Computed values

Na2Li8U11W2O44 (space group P-1); r2SCAN meta-GGA; electron DOS effective mass: 20 m0; electron effective density of states (Nc) at 300 K: 2.2e+21 cm⁻³; energy separation to the next conduction band: 0.13 eV; hole effective mass: 7.4 m0; valence-band density-of-states effective mass: 5.4 m0; N_v at 300 K: 3.2e+20 cm⁻³
Au4In3Sn3 (space group Cm); r2SCAN meta-GGA; worst-axis ρ_0λ: 25.9 ×10⁻¹⁶ Ω m²
Y6As2P3S (space group C2/m); r2SCAN meta-GGA; average Y Bader charge: 1.84 e; average As Bader charge: -1.85 e; average P Bader charge: -1.93 e; average S Bader charge: -1.54 e
KUS2 (space group R-3m); r2SCAN+rVV10; mean atomic volume: 26.5 A^3/atom
Ba3MnMo2O9 (space group C2); r2SCAN+U; m_e*[010]: 0.66 m0; m_e* at 19° from [101]: 0.73 m0
Ba2SbS3 (space group Immm); r2SCAN+rVV10; average Ba Bader charge: 1.48 e; average Sb Bader charge: 0.75 e; average S Bader charge: -1.24 e
Hf3NbPd2 (space group P4/mmm); r2SCAN meta-GGA; ΔE_f: -0.41 eV/atom
Zn2Ga5 (space group R-3m); r2SCAN meta-GGA; mean atomic volume: 18.0 A^3/atom
V2O3F3 (space group Cm); r2SCAN+U+rVV10; in-plane electron effective mass: 1.2 m0; electron DOS effective mass: 3.3 m0; electron effective density of states (Nc) at 300 K: 1.5e+20 cm⁻³; ΔE to next CB (same spin): 0.25 eV; hole effective mass: 5.5 m0; in-plane hole mass: 3.7 m0
CaZn2Sn2 (space group P4/nmm); r2SCAN meta-GGA; mean atomic volume: 23.4 A^3/atom
RbZnPuTe3 (space group Cmcm); r2SCAN+rVV10; net magnetic moment μ: 0.83 Bohr magnetons per atom
Ni4AlSi (space group C2/m); r2SCAN meta-GGA; ΔE_f: -0.44 eV/atom
PbCrTcO6 (space group P312); r2SCAN meta-GGA; hull distance: 79 meV/atom; cohesive energy per atom: 4.97 eV/atom; theoretical density: 6.40 g/cm^3; energy of formation including the spin-orbit interaction: -1.643 eV/atom
CrSi (space group P213); r2SCAN meta-GGA; avg. Bader vol. (Cr): 10.5 Å^3; avg. Bader vol. (Si): 14.1 Å^3
Na3O(NO2) (space group I4cm); r2SCAN meta-GGA; electron effective mass: 13.00 m0
La3SeS2 (space group Immm); r2SCAN+rVV10; CIE 1976 lightness: 60; redness (a*): 28; CIE 1976 b* coordinate: 10; chroma (C*_ab): 30